Simulation summary

At the DFT (r2SCAN) level, Cd1 Mg1 Se1 Te1 (#160) shows a bulk modulus of 43 GPa.
According to r2SCAN+rVV10, indium aluminum telluride (InAlTe3) (#9) has a bulk modulus of 26 GPa.
At the DFT (r2SCAN) level, TiCo6Ge6 (P6/mmm) shows a bulk modulus of 191 GPa.
According to r2SCAN+rVV10, Ba2PdZn intermetallic (#38) has a bulk modulus of 22 GPa.
At the DFT (r2SCAN) level, Ge5 La5 Si2 (#12) shows a bulk modulus of 69 GPa.
At the DFT (PBEsol) level, V8Sn intermetallic (#148) shows a bulk modulus of 182 GPa.
At the DFT (r2SCAN) level, As3 O12 Sb1 W2 (#6) shows a bulk modulus of 62 GPa.
At the DFT (r2SCAN) level, Sr4Pd5Zn3 intermetallic (#187) shows a bulk modulus of 56 GPa.
At the DFT (r2SCAN) level, manganese nickel germanide (Mn2Ni5Ge) (#123) shows a bulk modulus of 173 GPa.
When Fe0.8Ni0.2 (alloy, ε (hcp), P63/mmc) is measured, the bulk modulus is 171.8 GPa (high-pressure phase, extrapolated to zero pressure, diamond-anvil XRD). According to DFT (r2SCAN), Fe4Ni intermetallic (#69) has a bulk modulus of 181 GPa.
According to DFT (r2SCAN), Tb2SeS (R3m) has a bulk modulus of 92 GPa.
At the r2SCAN+rVV10 level, cesium bismuth selenide (Cs3Bi7Se12) (#8) shows a bulk modulus of 32 GPa.